* clean m-HfO2(-111), N atom (bonded to 2 C and Hf) of intact adsorbed HfCp(NMe2)3, coverage 0.76 × 10¹⁴ cm⁻²: PBEsol ΔSCF on r2SCAN+rVV10 geometries (remark: not checked against measurements) N 1s CLS referenced to N bonded to 2 C and Hf in free CpHf(NMe2)3, average of 3 like atoms -0.43 eV
* Si(111) with an overlayer of Si3N4, N atom (bonded to 1 H at 1.01 Å and 2 Si at 1.67 to 1.72 Å; 5.7 Å from the defect's centre; 1.5 Å into the amorphous Si3N4 from the interface) at an N vacancy (charge 0; spin moment 1 μB; 1.2 Å into the amorphous Si3N4 from the interface) in a stack: r2SCAN ΔSCF on HSE06 geometries (remark: atoms' shifts narrowly missed their lab check; one small model of the interface; the mean of any spin-split line) N 1s CLS vs. the same atom with the defect absent -0.05 eV
* SiO2 on the Si3N4 substrate, N atom (bonded to 1 B at 1.49 Å and 2 Si at 1.77 Å; bonded to the added B; 5.2 Å into the amorphous Si3N4 from the interface) at a Si dangling bond (backed by three N) with B in place of the Si (charge -2; 6.6 Å into the amorphous Si3N4 from the interface) in a stack: PBEsol ΔSCF on HSE06 geometries (remark: atoms' shifts narrowly missed their lab check; one small model of the interface; its carriers may lie in a trap of the stack's own) N 1s core-level shift with respect to the mean binding energy in the interior of a-Si3N4 without the defect -0.82 eV, nitrogen 1s chemical shift excluding final-state screening, referred to the average photoemission line inside the amorphous Si3N4 film without the defect -0.80 eV, final-state contribution to the N 1s core-level shift relative to the mean line inside defect-free amorphous Si3N4 -0.02 eV
* pristine β-Si3N4(0001), N atom (in C6H18N3Si; bonded to 2 C and Si) of reacted SiH(NMe2)3 (split into C6H18N3Si (on N and Si) and H (on N)), coverage 0.67 × 10¹⁴ cm⁻²: HSE06 ΔSCF on r2SCAN+rVV10 geometries (remark: not checked against measurements; the surface is metastable, as it has a lower form; other products may be lower) ΔEB(N 1s) relative to gas-phase 3DMAS (N bound to 2 C and Si) 0.09 eV
* wurtzite AlN (P63mc), Ca on Al's site next to a vacancy of N, charge 0, atom: N with 3 Al at 1.83 to 1.84 Å and 1 Ca at 2.20 Å, 2.2 Å from the defect: PBEsol ΔSCF on r2SCAN geometries (remark: such values missed their lab check) N 1s core-electron binding energy shift (ΔCEBE) relative to the pristine lattice -0.95 eV